{"formula": "Sr2ZnRuO6", "sg": "No. 87", "xc": "r2SCAN meta-GGA", "log moment slope with log volume": 0.05, "hydrostatic bulk modulus [GPa]": 149}
{"formula": "Sb2AsSe", "sg": "No. 8", "xc": "r2SCAN+rVV10", "states at the Fermi level [per eV per atom]": 0.31}
{"formula": "BaAg2S2", "sg": "No. 164", "xc": "GW (G₀W₀@r2SCAN)", "quasiparticle weight at valence top": 0.76, "quasiparticle weight at conduction bottom": 0.80}
{"formula": "FePt2Zn", "sg": "No. 47", "xc": "r2SCAN meta-GGA", "remark": "metallic, and in good metals electrons carry most of the heat", "bulk over shear modulus": 2.47, "longitudinal sound speed [km/s]": 4.61, "transverse sound speed [km/s]": 2.36, "mean sound speed [km/s]": 2.65, "Debye temperature [K]": 326, "minimum lattice thermal conductivity [W/(m K)]": 0.89}
{"formula": "Sr2Ca3Pt2", "sg": "C2/m", "xc": "r2SCAN meta-GGA", "elastic constant (C44) [GPa]": 23.4, "elastic constant (C55) [GPa]": 14.0, "elastic constant (C66) [GPa]": 22.4, "elastic constant (C15) [GPa]": -1.3, "elastic constant (C25) [GPa]": -1.4, "elastic constant (C35) [GPa]": 8.8}
{"formula": "LaYSn6", "sg": "No. 123", "xc": "r2SCAN meta-GGA", "electrons per atom (filled shells, Sn 5s)": 1.5, "band centre from the Fermi level (filled shells, Sn 5s) [eV]": -7.12, "electrons per atom (filled shells, Sn 5p)": 2.5, "band centre from the Fermi level (filled shells, Sn 5p) [eV]": -3.04}
{"formula": "Sc2Hf3ZrN6", "sg": "No. 12", "xc": "r2SCAN meta-GGA", "states at the Fermi level per eV per atom of its element (Sc 3d)": 0.31, "states at the Fermi level per eV per atom of its element (Hf 5d)": 0.39, "states at the Fermi level per eV per atom of its element (Zr 4d)": 0.64, "states at the Fermi level per eV per atom of its element (N 2p)": 0.087}
{"formula": "Ba2BiPdO6", "sg": "C2/m", "xc": "r2SCAN shifted to the HSE06 gap", "calculated onset above band gap [eV]": 0.17, "onset of direct absorption at 10 per μm [eV]": 1.91, "direct absorption at 589 nm [per μm]": 24, "efficiency of an ideal solar cell 0.5 μm thick by direct absorption [%]": 25.5}
{"formula": "C9H10Br3NO", "sg": "P-1", "xc": "r2SCAN+SOC", "r2SCAN gap with the coupling [eV]": 3.55}
{"formula": "TaNb2As", "sg": "No. 82", "xc": "r2SCAN meta-GGA", "absorption of a small sphere in water (400 to 700 nm) [μm²/μm³]": 12, "absorption of a small sphere in water (700 to 1350 nm) [μm²/μm³]": 3.8}
{"formula": "MnBrCl", "sg": "No. 12", "xc": "r2SCAN+U+rVV10 shifted to the HSE06 gap", "refractive index at 589 nm (nearly perpendicular to the bc plane)": 1.89, "refractive index at 589 nm (at 4° from c)": 1.94, "refractive index at 589 nm (along b)": 1.94}
{"formula": "Sc12Co6Ge", "sg": "No. 204", "xc": "r2SCAN meta-GGA", "electrons per atom (filled shells, Sc 3d)": 1.9, "band centre from the Fermi level (filled shells, Sc 3d) [eV]": -1.53, "electrons per atom (filled shells, Co 3d)": 8.0, "band centre from the Fermi level (filled shells, Co 3d) [eV]": -1.93, "electrons per atom (filled shells, Ge 4s)": 1.5, "band centre from the Fermi level (filled shells, Ge 4s) [eV]": -8.57}
{"formula": "RbNbO3", "sg": "No. 99", "xc": "r2SCAN shifted to the HSE06 gap", "onset of direct absorption at 1 per μm [eV]": 4.07, "calculated onset above band gap [eV]": 1.01, "onset of direct absorption at 10 per μm [eV]": 4.13, "direct absorption at 589 nm [per μm]": 0.00, "efficiency of an ideal solar cell 0.5 μm thick by direct absorption [%]": 0.0}
{"formula": "GeO", "sg": "P212121", "experimental value": "GeO (amorphous): refractive index 1.78", "xc": "r2SCAN shifted to the HSE06 gap", "refractive index at long wavelengths": 2.47, "electronic permittivity": 6.08, "refractive index at 589 nm": 2.67, "birefringence at long wavelengths": 0.307, "birefringence at 589 nm": 0.420, "onset of direct absorption at 1 per μm [eV]": 1.66}
{"formula": "Hf2Ni2Pd", "sg": "P4/mbm", "xc": "r2SCAN meta-GGA", "states at Fermi level with spin-orbit coupling [per eV per atom]": 0.60}
{"formula": "LiNi3Si", "sg": "No. 63", "xc": "r2SCAN meta-GGA", "permittivity at 633 nm (ε1)": -4.9, "permittivity at 633 nm (ε2)": 15}